First-principles data

MACE-MPA-0 (machine-learned potential) run on orthorhombic ordered Pt2Si0.5Ge0.5 [Imma, #74] (remark: without LO-TO splitting) finished: highest Γ-point phonon frequency = 435 cm⁻¹
r2SCAN run on Ti2Ag3 [C2/m] finished: frequency of the lowest Γ-point optical mode (negative values denote imaginary frequencies) = 110.5 cm⁻¹
r2SCAN run on trigonal In3Ga2AlN6 [P3m1, #156] finished: volume = 13 A^3/atom
r2SCAN run on tetragonal NaCuHgSnSe4 [I-4, #82], +1.2% biaxial strain in the (110) plane finished: volume = 28 A^3/atom
vdW-DF2 run on monoclinic YBS3 [C2/m, #12], +1.5% biaxial strain in the (001) plane finished: strain energy = 3.449 meV per atom, mean in-plane normal stress in the tension-positive convention = 1.842 GPa
r2SCAN run on Ca2Na2SeTeF2 [P4mm] finished: frequency of the lowest Γ-point optical mode (negative values denote imaginary frequencies) = 58.87 cm⁻¹, mean clamped-ion dielectric constant = 4.233, direction-averaged n(0) = 2.058, birefringence Δn (n_e − n_o) = -0.145
r2SCAN+D3(BJ) run on rhombohedral antimony telluride [R-3m, #166], +2.4% shear strain between [1-100] and [11-20] finished: frequency of the lowest Γ-point optical mode (negative values denote imaginary frequencies) = 46.87 cm⁻¹
SevenNet-0 (machine-learned potential) run on cubic VNi5 [F-43m, #216], on the lattice of ZrNi5 finished: frequency of the lowest Γ-point optical mode (negative values denote imaginary frequencies) = -69.16 cm⁻¹
PBE0 run on monoclinic InGa3P3Sb [Pm, #6], +6.75% shear strain between [010] and [100] finished: calculated minimum direct energy gap = 1.133 eV, strain energy = 15.34 meV per atom, shearing stress (τ) = 3.080 GPa
MS2 run on tetragonal TiCu2Ir [P4mm, #99], on the lattice of TiCu2Al finished: calculated band gap E_g = 0.0 eV
SOGGA run on zinc-blende ZnSe [F-43m], -1.5% uniaxial strain along [001] (remark: doubtful) finished: mean clamped-ion dielectric constant = 7.420, direction-averaged n(0) = 2.724 [experiment: unstrained ZnSe (F-43m): electronic permittivity 5.7, refractive index 2.62 (average index, visible)]
PBEsol run on monoclinic Ba2AgAuSb2 [Pc, #7], +0.5% uniaxial strain along [100] finished: strain energy = 0.132 meV per atom, uniaxial normal stress (compression negative) = 0.274 GPa